Calculated properties

We ran LDA on Be$_2$F$_3$I (Cm, monoclinic) and found that its V/N is 17 A^3/atom.
When ordered Ba$_{0.5}$Sr$_{1.5}$N$_2$Cl (P1, triclinic) is calculated with r2SCAN+D3(BJ)-ATM, the V/N is 21 A^3/atom.